Simulation summary

[PBEsol] BiSb3Te6, 2D sheet: lattice constant a = 4.260 Å, lattice constant b = 7.384 Å, height between the outermost atoms = 7.415 Å
[PBEsol] HgZn5SeTe5 [#156]: lattice constant a = 4.277 Å, lattice constant c = 21.20 Å
[PBEsol] Hf3ZrO8 [#115], Bi substitutional on Hf (site 1 of 2), doped with 16.7% bismuth: lattice constant a = 3.593 Å, lattice constant c = 10.40 Å, mean distance from the doped site to its 4 nearest neighbours = 2.214 Å, change in volume per atom = 3.003 %
[PBE] GaAlO3 [R32], Ce substituting for Al, 1 in 8: lattice constant a = 5.041 Å, lattice constant c = 13.46 Å, mean distance from the doped site to its 6 nearest neighbours = 2.331 Å, change in volume per atom = 4.814 %
[PBEsol] TaS2, Sb substituting for Ta in a sheet, 1 in 12: lattice constant a = 3.380 Å, height between the outermost atoms = 3.121 Å, mean distance from the doped site to its 6 nearest neighbours = 2.520 Å, change in area per atom = 3.004 %
[LDA] InGa2Al2As5 [#44]: lattice constant a = 4.036 Å, lattice constant b = 4.040 Å, lattice constant c = 28.53 Å, density = 4.875 g/cm³, mean distance to the nearest neighbour = 2.457 Å, shortest distance between two atoms = 2.437 Å
[PBEsol] AlVC2 [#186]: lattice constant a = 3.292 Å, lattice constant c = 9.822 Å
[PBE] Pd3Zn [#194]: lattice constant a = 5.550 Å, lattice constant c = 4.502 Å, density = 10.64 g/cm³, mean distance to the nearest neighbour = 2.750 Å, shortest distance between two atoms = 2.749 Å
[PBE] Y2ScInN4 [#119]: lattice constant a = 4.793 Å, lattice constant c = 9.464 Å
[PBE] In5GaAs6 [#6], Se substitutional on As (site 4 of 6), doped with 8.33% selenium: lattice constant a = 7.543 Å, lattice constant b = 4.345 Å, lattice constant c = 10.63 Å, mean distance from the doped site to its 4 nearest neighbours = 2.771 Å, change in volume per atom = 1.357 %
[PBEsol] Ba2HfZrO6 [#123], Cl substitutional on O (next to 2 Hf), substituted fraction x = 1/18: lattice constant a = 5.899 Å, lattice constant c = 4.326 Å, mean distance from the doped site to its 2 nearest neighbours = 2.463 Å, change in volume per atom = 3.609 %
[PBEsol] Zn6S5Se [#156], As substitutional on S (site 4 of 5), substituted fraction x = 1/15: lattice constant a = 3.821 Å, lattice constant c = 18.89 Å, mean distance from the doped site to its 4 nearest neighbours = 2.383 Å, change in volume per atom = 0.902 %
[r2SCAN] Pb2CuTeO6 [#87], N substitutional on O (1-fold site), substituted fraction x = 1/30: lattice constant a = 5.405 Å, lattice constant c = 8.980 Å, mean distance from the doped site to its nearest neighbour = 1.993 Å, change in volume per atom = 1.278 %
[LDA] Re2B [I4/mcm], Fe substituting for Re, 1 in 16: lattice constant a = 5.454 Å, lattice constant c = 4.511 Å, mean distance from the doped site to its 15 nearest neighbours = 2.625 Å, change in volume per atom = -1.486 %
[PBEsol] galena (lead monosulfide) [#225]: lattice constant a = 5.895 Å, density = 7.759 g/cm³, mean distance to the nearest neighbour = 2.947 Å, shortest distance between two atoms = 2.947 Å [measured: a = 5.92 Å (galena), density 7.5 g/cm³ (300 K)]
[r2SCAN] RbLi2H3 [#164]: lattice constant a = 3.301 Å, lattice constant c = 8.456 Å